First-principles data

| Crystal | Case | Theory | Remark | Result |
|---|---|---|---|---|
| Si_Al defect at the Σ9 (221)[1-10] symmetric tilt GB in CsCl-type NiAl | boundary loaded with 1.35 solute atoms per nm² | r²SCAN | a lower structure may exist | shortest Si–Ni interatomic distance 2.26 Å; shortest Si–Al interatomic distance 2.60 Å; q_Bader(Si solute) -0.09 e; GB expansion along the plane normal, referenced to the clean GB -0.02 Å |
| silicon substituted for nickel at the (111) twin boundary in MnP-structured NiSi | boundary loaded with 0.88 solute atoms per nm² | r²SCAN | - | shortest Si–Ni interatomic distance 2.27 Å; minimum Si-Si distance 2.50 Å; GB expansion along the plane normal, referenced to the clean GB 0.05 Å |